PBEsol predicts that F hopping along the Cu/TiN coincidence interface (Cu(111) ∥ TiN(111), N-terminated) (commensurate 4:3 interface supercell, rotated 30°, TiN strained -2.4%/-2.4%) (remark: the same calculation in r2SCAN missed its lab check; an idealized interface; some host atoms leave their sites in the lowest form) has a segregation energy from the energetically most favorable site in bulk copper (negative if exothermic) of -0.73 eV.
PBEsol gives boundary diffusion of Sn along the commensurate (coincidence) Cu(111)/3C-SiC(111) interface, Si termination (commensurate 13:9 interface supercell, rotated 13.9°, SiC strained -1.4%/-1.4%) (remark: the same calculation in r2SCAN missed its lab check; an idealized interface) a segregation energy from the energetically most favorable site in bulk copper (negative if exothermic) of -0.19 eV.
PBEsol gives W segregated to the Σ11 (332)[11̄0] symmetric tilt GB in face-centred cubic Cu (solute coverage of 0.83 nm⁻²) (remark: the same calculation in r2SCAN missed its lab check) a segregation energy at the most stable site, relative to the most stable site in bulk Cu (negative = bound) of -0.24 eV.
PBEsol predicts that O diffusion along the coincidence interface of Cu(111) with N-terminated wurtzite AlN(000-1) (commensurate 13:9 interface supercell, rotated 13.9°, AlN strained -2.2%/-2.2%) (remark: the same calculation in r2SCAN missed its lab check; an idealized interface; some host atoms leave their sites in the lowest form; the cell's two interfaces act on each other across the thin layer) has a segregation energy from the energetically most favorable site in bulk copper (negative if exothermic) of -1.06 eV.